| formula | case | functional | remark | isotropic hyperfine parameter a for ²⁷Al [MHz] | b(²⁷Al) = (A_∥ − A_iso)/2 [MHz] |
|---|---|---|---|---|---|
| aluminum nitride | point defect Ta_Al, charge 0, spin 1, about C3v symmetry, nucleus: Al with 4 N at 1.87 to 1.92 Å, 2.88 Å from the atom with the most spin, mean of 3 alike | PBEsol on HSE06 geometries | the isotropic part lacks core polarization | 15.4 | -0.19 |